formula, space group, case, functional, remark, result
amorphous In-Ga-Zn oxide (In:Ga:Zn = 10:1:1), -, interstitial H (charge -1; with two electrons trapped on metals), DFT (r2SCAN), "not checked against measurements; a learned potential made the glass; without the cell's charged background, about 0.2 eV higher per unit of positive charge; with the core hole its sign may differ; most sites may ionize in a larger cell; some sites aren't minima in HSE06; most sites include a lasting rearrangement of the glass; most sites are probably less stable than at charge +1", "site-averaged initial-state chemical shift of the O 1s binding energy (mean for O up to 4 Å from the defect, OH groups excluded, relative to their own defect-free values, 30 defect sites) -0.03 eV; minimum over 30 defect sites of the mean initial-state O 1s core-level binding-energy shift of non-hydroxyl O atoms within 4 Å of the defect, relative to the same atoms without the defect -0.18 eV; initial-state O 1s binding energy shift (averaged over non-hydroxyl O within 4 Å of the defect, relative to the same atoms in the defect-free structure, maximum of 30 sites) 0.19 eV"
non-crystalline In-Ga oxide of metal composition In:Ga = 3:1, -, "In atom (bonded to 5 O at 2.03 to 2.23 Å), defect-free, quenched sample 5", LAK on r²SCAN geometries, "such values missed their lab check, which had only other elements; a learned potential made the glass; the sign means little, as η is near 1", ¹¹⁵In quadrupolar coupling constant C_Q -249 MHz
"SiO2(101) (α-cristobalite, 4.9 single silanols/nm²)", -, "band of the Hf-Cl stretch of Cl bonded to Hf (the higher in wavenumber of 2 such; one mode per cell) at the reacting site after the step Si-O-H* + HfCl4 → Si-O-HfCl3* + HCl (earlier: SiCl4 binds at O-H and loses Cl as HCl, then H2O replaces the grafted group's Cl with OH, releasing HCl (three times)), 1.6 nm² cell", r²SCAN+rVV10, "such values missed their lab check in r2SCAN+rVV10; the product may have lower forms; less sure, as it couples to atoms that were held", harm. freq. 376 cm⁻¹; harmonic frequency of the deuterated isotopologue (D replacing H) 376 cm⁻¹
Pd on Ru's site in amorphous Ru37Ta37N26, -, mean over sites, PBEsol on r²SCAN geometries, not checked against measurements; a learned potential made the glass; only 2 sites gave a value, E_sub (vs. bulk Pd and bulk Ru) 0.02 eV
amorphous InGaZnO4 with 6.9 OH per nm², -, "band of the rock of SiH2 bonded to two O (mixed with the skeletal bend at SiH2 bonded to two O; one mode per cell) at the reacting site after the step O-SiH3* + H2O → O-SiH2(OH)* + H2 (earlier: SiH3(NiPr2) binds at O-H and loses NiPr2 as HNiPr2), 1.2 nm² cell", r²SCAN+rVV10, "such values missed their lab check in r2SCAN+rVV10; one small patch, and a learned potential made the glass; the product may have lower forms", harm. freq. 739 cm⁻¹; harmonic frequency of the deuterated isotopologue (D replacing H) 610 cm⁻¹
(10-14) surface of NiCl2 with one extra NiCl2 unit, -, "reaction Ni(NMe3)2* + 2 Cl* → NiCl2(NMe3)2(g) at the added Ni atom (originally bonded to 4 Cl), 1.44 nm² cell", ωB97M-V//r²SCAN+rVV10, not checked against measurements, desorption energy (E_des) of the etch product 1.71 eV
aqueous equilibrium [Ru(SO4)(H2O)5] + SO4²⁻ ⇌ [Ru(SO4)2(H2O)4]²⁻ + H2O, -, "ligand, in any protonation state: sulfate", PBE0-D3(BJ)/SMD//B3LYP-D4 with no outer waters, the same calculation in ωB97M-V/SMD missed its lab check; the method's mean absolute error on like measurements is 10.0 log units; a structure keeps a stray imaginary mode, base-10 logarithm of the binding constant K at 25 °C 8.5
hydrogen-covered (0001) face of 4H-SiC with bilayer-height steps, -, "band of the bend of CH bonded to three Si (mixed with the antisymmetric Si-C stretch of CH bonded to three Si; 4 modes per cell) at the reacting site before the step H* + H* → H2(g) (at two neighbouring atoms of a step's edge (C-H and C-H); with very narrow terraces), 2.6 nm² cell", DFT (PBEsol), "not checked against measurements; rough, from few k-points", in-plane IR intensity per cell (x + y) 480 km/mol
otherwise hydrogen-covered silicon (110) face, -, "band of the bend of SiH bonded to Ge and two Si (2 modes per cell) at the reacting site after the step SiH3CH3(g) → SiH2CH3* + H* (at two bonded surface atoms (bare Ge and bare Ge)), 1.3 nm² cell", DFT (PBEsol), "not checked against measurements; the product may have lower forms; rough, from few k-points", in-plane IR intensity per cell (x + y) 530 km/mol
"β-Si3N4(0001), surface coverage 6.0 NH2 nm⁻² and 6.0 NH nm⁻²", -, "reaction N-ZrCl3* + NH3 + NH3 → N-ZrCl2(NH2)* + NH3·HCl (co-reactant's ligand exchange; following N-H* + ZrCl4 → N-ZrCl3* + HCl; the grafted Zr is bonded to one N and three NH2 of the surface), 1.50 nm² cell", ωB97M-V//r²SCAN+rVV10, r2SCAN+rVV10 missed its lab check on barriers, Ea (relative to the adsorbed state) 0.70 eV; ETS relative to separated reactants -0.20 eV; activation energy of the reverse reaction starting from an intermediate 0.39 eV
the reaction Al(iPr-amd)Cl2* → AlCl2* + iPr-amd* on Al-terminated Ni2Al3(10-11), -, "iPr-amd: N,N'-diisopropylacetamidinate", harmonic transition-state theory on r²SCAN+rVV10//rev-vdW-DF2, the same calculation in rev-vdW-DF2 missed its lab check on barriers, log10 of the rate constant of the forward reaction in s⁻¹ at 200 °C 5.0; log10 of the rate constant of the forward reaction in s⁻¹ at 300 °C 6.6; log10 of the rate constant of the forward reaction in s⁻¹ at 400 °C 7.7; base-10 logarithm of the per-site reverse rate constant in s⁻¹ at 300 °C and unit coverages 1.7; log10 of the reactive sticking probability at 300 °C 0.0
"fluorinated monoclinic HfO2(001), with 7.6 bridging F per nm²", -, "surface Hf atom (bonded to 4 O and 2 F, and to N of the adsorbate; 1.0 Å below the adsorbate-free surface's top heavy atom) beside intact adsorbed pyridine, coverage 0.95 per nm²", HSE06 ΔSCF on r²SCAN+rVV10 geometries, "its lab check passed, but had no case like this; one of several forms of this termination; the surface is metastable, as it has a lower form; its calibration, in a metal, may not carry over; less sure for a transition metal in a compound", binding energy Eb of the hafnium 4f7/2 level with respect to the vacuum level of the surface without adsorbates (calibrated to one measured line) 22.61 eV
gas-phase reaction PtF6 + N2H4 → Pt(NH2NH)F5 + HF, -, -, CCSD(T)//ωB97X-D3(BJ), "the same calculation in ωB97M-V missed its lab check on transition metals' reaction enthalpies; a species has a lower, rearranged form; strong spin-orbit coupling is left out", reaction enthalpy ΔHr (298 K) -345.3 kJ mol⁻¹
2H-aluminum nitride, -, "titanium–zinc defect pair (Ti_Al–Zn_Al), in its lowest form at each charge", hybrid DFT (HSE06), not checked against measurements, "(+1/0) charge transition level above the VBM at -1.5% hydrostatic volume change 0.383 eV; (+1/0) charge transition level above the VBM at +1.5% hydrostatic volume change 0.400 eV; thermodynamic transition level ε(+1/0) relative to the valence band maximum under -2% biaxial strain in the (001) plane 0.440 eV; thermodynamic transition level ε(+1/0) relative to the valence band maximum under +2% biaxial strain in the (001) plane 0.316 eV; (+1/0) charge transition level above the VBM at -1% strain under uniaxial stress along [100], most favorable defect orientation 0.406 eV; (+1/0) charge transition level above the VBM at +1% strain under uniaxial stress along [100], most favorable defect orientation 0.378 eV"
MgZnO2 (Pmc2₁) with 12.5% Ce substitution for Mg (2.6×10²¹ cm⁻³), -, "ordered alloy, periodic array of neutral dopants, at the undoped r2SCAN lattice, no spin-orbit coupling", LAK on r²SCAN geometries, the same calculation in HSE06 missed its lab check, "computed Eg(doped) − Eg(undoped), taken between host-like band edges 0.128 eV"
niobium trialuminide (NbAl3), #139, "calcium impurity atoms dissolved, rich limits set by the pure elements or spontaneous vacancies, ignoring other compounds", PBEsol on r²SCAN geometries, the same calculation in r2SCAN missed its lab check, "equilibrium activation energy Q for diffusion via Al vacancies in the Nb-rich limit, measured from its lowest-energy site 3.07 eV; equilibrium activation energy for diffusion by the Al vacancy mechanism, relative to its most stable site (Al-rich limit) 5.37 eV"
"NiCl2 adsorbed on (111)-oriented, Ni/Si-terminated NiSi after predeposition of 7.8 Ni atoms per nm²", -, 1.16 nm² cell, RPBE//rev-vdW-DF2, the same calculation in rev-vdW-DF2 missed its lab check on clean surfaces; it may split as it lands, adsorption energy E_ads (negative = bound) -3.27 eV
reaction CuH* + H* → Cu* + H2* on Al/Cu-terminated θ-CuAl2(101), -, -, harmonic transition-state theory on r²SCAN+rVV10//rev-vdW-DF2, "the same calculation in rev-vdW-DF2 missed its lab check on barriers; the saddle is only one stage's, and another may be higher; DFT didn't follow the whole path", "log10 of the forward rate constant in s⁻¹ at 200 °C, per site at unit coverages 2.2; log10 of the forward rate constant in s⁻¹ at 300 °C, per site at unit coverages 4.2; log10 of the forward rate constant in s⁻¹ at 400 °C, per site at unit coverages 5.6; base-10 logarithm of the per-site reverse rate constant in s⁻¹ at 300 °C and unit coverages 5.8"
the first transition state in the aqueous cleavage of the Ga-As bond of Ga(OH)2(H2O)-AsH2 (a cluster model of GaAs) by HCl, -, "3 further explicit waters, etchant at 1 mol/L, its parts already together, a path on which the metal first binds the new group; at this point: Ga-Cl forms", ωB97M-V/SMD//B3LYP-D4, -, Wiberg bond index of the Ga–As bond to the leaving group 0.99; IAO-derived charge of the gallium center 1.01 e; IAO charge on the leaving As -0.09 e; Wiberg index of the developing Ga···Cl bond 0.23
(110) face of bare tungsten, -, "ordered monolayer of the carboxylic acid C8H8O2 (R-COOH → RCOO* + ½ H2, R = benzyl), 3.54 molecules per nm², 1 per cell", rev-vdW-DF2, this kind of calculation missed its lab check, "monolayer thickness (top atom of the uncoated surface to top atom of the molecules, excluding H) 6.5 Å"
the reaction CH3OH* → CH2OH* + H* on Mo(321) precovered with 1.2 C6H6 per nm², -, 1.67 nm² cell, RPBE//rev-vdW-DF2, not checked against measurements, reaction energy with each species adsorbed separately -0.51 eV
gas-phase ion-pair formation e⁻ + PdCpH → PdH⁺ + Cp⁻ + e⁻, -, -, B2GP-PLYP-D3(BJ)//ωB97X-D3(BJ), not checked against measurements, thermochemical threshold at 0 K 9.07 eV
"thermal ALD of ZrAl3 on Al-terminated D023-ZrAl3(110) from Zr(N(CH3)2)3Cp, then Al(CH3CH(CH2)CH3)3", -, "doses: 10 Pa for 2 s then 100 Pa for 10 s, with 5 s purges", a mean-field microkinetic model on optB88-vdW//rev-vdW-DF2 (worse than guessing on published processes), "this model missed its lab check; the model has no sink for the precursor's carbon, so any that stays limits growth; no growth of ZrAl3, with solid Al4C3 favoured; that may be false, as this functional puts deposition too far uphill; the co-reactant alone keeps depositing its own metal; not yet steady", net growth per cycle (GPC) of Al at 100 °C 0.38 atoms/nm²; net growth per cycle (GPC) of Zr at 100 °C 0.00 atoms/nm²
MgZnO2 (Pmc2₁) with 12.5% Ga substitution for Mg (2.6×10²¹ cm⁻³), -, "ordered alloy, periodic array of neutral dopants, at the undoped r2SCAN lattice, no spin-orbit coupling", DFT (r2SCAN), not checked against measurements, rigid-band EF − E_CBM of the pure host at equal electron concentration 1.563 eV; density of states at the Fermi energy for a rigid-band model of the pristine host with equal electron density 3.4e+21 per eV per cm³
amorphous In-Ga-Zn-O (In:Ga:Zn = 2:3:1), -, "Ga atom (bonded to 5 O; to 4 O without the defect; 3.64 Å from the defect) at an O vacancy holding one H (charge +1; as H on metal; the missing O was bonded to 2 In, 1 Ga and 1 Zn; nearest metals Ga at 2.1 Å, In at 2.2 Å, Zn at 2.3 Å, In at 2.9 Å and Ga at 3.5 Å)", DFT (r2SCAN), "not checked against measurements; a learned potential made the glass; without the cell's charged background, about 0.2 eV higher per unit of positive charge; with the core hole its sign may differ", initial-state ΔBE(Ga 1s) vs. the Ga mean in the defect-free film 0.04 eV; change in the atom's initial-state Ga 1s binding energy on introducing the defect 0.02 eV
amorphous In-Ga oxide (In:Ga = 1:5), -, "O atom (bonded to 3 Ga at 1.87 to 1.94 Å), defect-free, quenched sample 3", r²SCAN with semicore states, such values missed their lab check; a learned potential made the glass, ¹⁷O quadrupole coupling constant (C_Q) 6.57 MHz
rock-salt magnesium oxide, -, "sodium–vacancy defect pair (Na_Mg–Vac_Mg), charge 0, spin 3/2, about Cs symmetry, nucleus: O with 6 Mg at 2.09 to 2.16 Å, 2.77 Å from the atom with the most spin", PBEsol on HSE06 geometries, -, isotropic ¹⁷O hyperfine constant A_iso -1.81 MHz; ¹⁷O anisotropic HFCC A_aniso (A∥ = A_iso + 2A_aniso) -4.58 MHz; eQV_zz/h at the ¹⁷O nucleus -1.33 MHz; net spin within the atom's Voronoi cell 0.088 electrons
"fluorinated ZnO(10-10) surface of wurtzite, 11.9 F per nm²", -, "C atom (in C5H7O2; bonded to 3 H and C; one of 2 alike) of reacted acetylacetone (enol) (split into C5H7O2 (on Zn) and H (on O)), coverage 0.75 per nm²", PBEsol ΔSCF on r²SCAN+rVV10 geometries, "not checked against measurements; the surface is metastable, as it has a lower form; other products may be lower", "core-level C 1s binding-energy shift relative to C bonded to 3 H and C in gaseous Hacac, a mean over 2 such atoms -0.27 eV"
Al8SbAs7, F-43m, "B on As's site, an ordered alloy, on the 4b site with 4 Al neighbours at a mean 2.48 Å", hybrid DFT (HSE06), a further charge may be stable, most positive stable charge state 0.00 e; lowest stable net charge -2 e
gaseous Co(CO)2(NO), -, name: dicarbonyl(nitrosyl)cobalt, binary-encounter-Bethe (BEB) theory on Hartree-Fock orbitals with an ωB97M-V threshold, not checked against measurements; its ionization threshold is unsure; spin-contaminated, Maxwell-averaged electron ionisation rate coefficient ⟨σv⟩ at Te = 2 eV 4.8e-16 m³/s; Maxwell-averaged electron ionisation rate coefficient ⟨σv⟩ at Te = 3 eV 2.6e-15 m³/s; Maxwell-averaged electron ionisation rate coefficient ⟨σv⟩ at Te = 5 eV 1.3e-14 m³/s; Maxwell-averaged electron ionisation rate coefficient ⟨σv⟩ at Te = 10 eV 6.2e-14 m³/s
rutile germanium dioxide, #136, "nitrogen–vacancy defect pair (N_O–Vac_O), charge +4, C1 but nearly Cs symmetry, atom: the defect's N, with 1 O and 2 Ge as neighbours", DFT (r2SCAN), -, largest principal self-force constant with all other atoms frozen 47.0 eV/Å²; intermediate principal value of the onsite force-constant tensor Φii (all other atoms clamped) 41.5 eV/Å²; on-site force constant along the softest direction (all other atoms fixed) 2.40 eV/Å²
"first intermediate (IM1) of the aqueous VO(OH)2-OVO(OH)2 + HCl reaction (V–O cleavage, V2O5 cluster model)", -, "3 further explicit waters, etchant at 1 mol/L, its parts already together, a path on which the metal first binds the new group; at this point: with the bond whole and a new group other than water on the metal", ωB97M-V/SMD//B3LYP-D4, -, Wiberg bond index of the V–O bond to the leaving group 0.78; IAO-derived charge of the vanadium center 1.34 e; IAO charge on the leaving O -0.77 e; Wiberg bond order (WBO) of the new vanadium–chlorine bond 0.74